DFT results

LiMnPO4 (I-4); r2SCAN0; magnetic moment per atom: 0.7 Bohr magnetons per atom
VZrSe4 (vanadium zirconium selenide) (#187), constrained to the VReSe4 lattice; rev-vdW-DF2; magnetic moment per atom: 0.1 Bohr magnetons per atom
Er-Ga compound ErGa3 (#221), 15 GPa; GGA-PBEsol; magnetic moment per atom: 0.6 Bohr magnetons per atom
Co-Cu compound CoCu (#164); revPBE; magnetic moment per atom: 0.8 Bohr magnetons per atom
LaFeS3 (lanthanum iron sulfide) (#221); GGA-PBE; magnetic moment per atom: 0.6 Bohr magnetons per atom
ZrRu2N3 (zirconium ruthenium nitride) (#139); GGA-PBE; magnetic moment per atom: 0.2 Bohr magnetons per atom
FeGe2 (iron germanide) (#69); rSCAN; magnetic moment per atom: 0.0 Bohr magnetons per atom
PtPdNi2 (R3m), on the lattice of FePdNi2; LDA; magnetic moment per atom: 0.4 Bohr magnetons per atom
Fe-Co-Pt compound Fe3Co2Pt (#65); rSCAN; magnetic moment per atom: 2.2 Bohr magnetons per atom
infinite-layer CoCaO2 (#123); GGA-PBEsol (remark: doubtful); magnetic moment per atom: 0.5 Bohr magnetons per atom
FeCoB2 (iron cobalt boride) (#31), (010) biaxial strain, ε = -1.5%; revPBE; magnetic moment per atom: 0.3 Bohr magnetons per atom
Sr2ZrRuO6 (strontium zirconium ruthenium oxide) (#123); GGA-PBE; magnetic moment per atom: 0.2 Bohr magnetons per atom
Co-Cu compound CoCu3 (#47), (001) biaxial strain, ε = +3%; GGA-PBEsol; magnetic moment per atom: 0.4 Bohr magnetons per atom
RbMnH3 (Pm-3m); GGA-PBEsol; magnetic moment per atom: 0.0 Bohr magnetons per atom
Pd-Ni compound Pd3Ni4 (#166), antiferromagnetic order between adjacent (11-20) planes; GGA-PBE; magnetic moment per atom: 0.0 Bohr magnetons per atom
NiO (nickel oxide) (#166); TPSS; magnetic moment per atom: 0.0 Bohr magnetons per atom